Within DFT-PBE, a (001) surface slab of Si$_{2}$W (ca. 12 Å thick, outermost silicon exchanged for arsenic) is found to have a mean nearest-neighbor separation of 2.636 Å, a geometric thickness (center to center of the outermost atoms) of 10.92 Å and a nearest-neighbor distance between a substituted site and the rest of the film of 2.757 Å.